Calculated properties

HgPb$_2$Br$_4$ (C2/m, monoclinic) by PBEsol (remark: doubtful) -> average ε$_∞$ 5.510, direction-averaged n(0) 2.347
Mg$_4$BiAsN$_6$ (Cm, monoclinic), constrained to the Mg$_4$BiSbN$_6$ lattice by PBEsol (remark: doubtful) -> average ε$_∞$ 6.399, direction-averaged n(0) 2.530
Cs$_2$Li$_3$AgCl$_4$I$_2$ (P1, triclinic) by r2SCAN -> average ε$_∞$ 2.737, direction-averaged n(0) 1.655
ordered Mg$_{0.25}$Zn$_{0.75}$Se$_{0.75}$Te$_{0.25}$ (Cm, monoclinic) by PBEsol (remark: doubtful) -> average ε$_∞$ 7.069, direction-averaged n(0) 2.659
NaBaAlH$_6$ (F$\bar{4}$3m, cubic) by LDA -> average ε$_∞$ 4.209, direction-averaged n(0) 2.051, birefringence (n$_e$ − n$_o$) 0.000
BiTaO$_4$ (Cmc2$_1$, orthorhombic) by r2SCAN -> average ε$_∞$ 5.493, direction-averaged n(0) 2.344
NaTaF$_6$ (Fm$\bar{3}$m, cubic) by PBEsol+D3(BJ)-ATM -> average ε$_∞$ 1.859, direction-averaged n(0) 1.363, birefringence (n$_e$ − n$_o$) 0.000
CsC$_4$N$_3$ (P$\bar{1}$, triclinic) by PBEsol -> average ε$_∞$ 2.232, direction-averaged n(0) 1.494
RbLiHgSe$_2$ (I$\bar{4}$m2, tetragonal) by PBEsol (remark: doubtful) -> average ε$_∞$ 6.977, direction-averaged n(0) 2.641
PbMgCd2Zn2Se6 (Cm) by r2SCAN -> average ε$_∞$ 6.629, direction-averaged n(0) 2.575
Bi$_3$SbO$_2$Se$_4$ (Cm, monoclinic) by r2SCAN+D3(BJ)-ATM -> average ε$_∞$ 11.92, direction-averaged n(0) 3.453
Na$_3$HF$_2$ (Immm, orthorhombic), uniaxial strain ∥ [001]: +1.6% by HLE16 -> average ε$_∞$ 1.831, direction-averaged n(0) 1.353